Formula; Symmetry; Method; Result
CdPbSe₂; No. 123; DFT (PBE); "v_t (polycrystal) 1.827 km s⁻¹; Debye temperature Θ_D from the average sound velocity 202.4 K"
AsNbO₁₀SbTa; No. 38; DFT (PBE); "theoretical density 4.630 g cm⁻³; nearest-neighbor distance averaged over all atoms 1.828 Å; unit-cell parameter a 6.972 Å; lattice constant b 6.994 Å; unit-cell edge length c 9.273 Å; mean interatomic distance between tantalum and its 5 nearest neighbouring atoms 1.923 Å"